Calculated properties

TiZr (Pmma) | EAM (force field) | volume per atom 20.2 A^3/atom
Zn3Mg2S4Se (I-4m2, No. 119) | HSE06 hybrid DFT | elastic stiffness constant C33 89.93 GPa | elastic stiffness constant C44 33.82 GPa | Voigt-Reuss-Hill Poisson ratio ν_VRH 0.323 | longitudinal sound speed in the polycrystalline material 5.388 km/s | S-wave velocity of the polycrystalline material 2.753 km/s | Debye temperature from elastic constants 329.4 K
intermetallic MgCu4In (F-43m, No. 216) | WC | ΔEf -0.13 eV atom⁻¹
vanadium germanide (VGe2) (P6_222, No. 180) | HSE06 hybrid DFT | lowest zone-center optical phonon frequency (negative if imaginary) 110.2 cm^-1
YZn2GaAl (Imm2) | MS2 | calculated energy gap 0.00 eV
intermetallic LaLuNiCu (Amm2, No. 38) | r2SCAN meta-GGA | average DOS within approximately ±0.2 eV of the Fermi level 0.732 states/eV per atom | average Fermi velocity 3.481 10⁵ m/s | unscreened plasma energy averaged over polarisation directions 3.831 eV | bulk resistivity × MFP, directional mean 13.87 10⁻¹⁶ Ω m²
Cs2Na2OIBr (I4mm) | rSCAN (remark: doubtful: it includes the strain energy of another functional's geometry) | ΔEf -1.57 eV atom⁻¹
Ba5Sb2OS (P4/mmm, No. 123) | r2SCAN meta-GGA | directionally averaged hole effective mass (harmonic mean) 0.290 m_0
NaAg3Br3I (Cm) | DFT (PBEsol) | electron band mass 0.24 m_0
AlAgSTe (I2_12_12_1, No. 24) | DFT (PBEsol) | volume per atom 24.9 A^3/atom
FeB2 (P63/mmc) | r2SCAN meta-GGA | lowest zone-center optical phonon frequency (negative if imaginary) 272.1 cm^-1
NbCo4Al (F-43m) | vdW-DF | volume per atom 12.7 A^3/atom
HgPb6STe6 (R3m, No. 160) | r²SCAN-L (remark: doubtful: it includes the strain energy of another functional's geometry) | ΔEf -0.44 eV atom⁻¹
iridium germanide (IrGe) (P2_13, No. 198) | PET-OMAD-S (machine-learned potential) (remark: without LO-TO splitting) | ω_max(Γ) 225 cm^-1
lead cadmium tin telluride (Pb3CdSn2Te6) (Amm2, No. 38) | rSCAN | average DOS within approximately ±0.4 eV of the Fermi level 0.105 states/eV per atom
HfZrN2Se (C2/m) | r²SCAN+D3(BJ)+SOC | ΔEf -1.93 eV atom⁻¹